Computed values

## IrAlSi in Pbca
DFT (r2SCAN) results
magnetic moment: 0.00 μB/atom

## orthorhombic Co₃Ga₄ in Amm2, No. 38
DFT (r2SCAN) results
site magnetic moment (max.): 0.74 Bohr magnetons
μ_0M_s: 0.00 T
absolute spin polarisation at the Fermi level: 0.00 %

## (001)-oriented tetragonal Sr₁₉In₁₃ surface in P4/m, No. 83
DFT (r2SCAN) results
remark: on the In side of (001), N next to Sr, H to In and Sr
activation barrier Ea for dissociative adsorption of NH₃(g) calculated with the r2SCAN functional: 0.00 eV
dissociation barrier of adsorbed NH₃ (r2SCAN): 0.75 eV
DFT-r2SCAN transition-state energy for bond cleavage in NH₃: 0 eV
EFS(NH₃ dissociation, adjacent fragments, r²SCAN): -1.10 eV

## (112̄1)-oriented hexagonal Nb₅Ge₃C surface in P6₃/mcm, No. 193
r²SCAN+rVV10 results
E_surf: 2.52 J/m^2